1. iron aluminum silicide Fe4AlSi3 (space group R3, rhombohedral), (11-23) facet: r2SCAN meta-GGA r2SCAN-calculated energy of nondissociative adsorption of NH3 -1.08 eV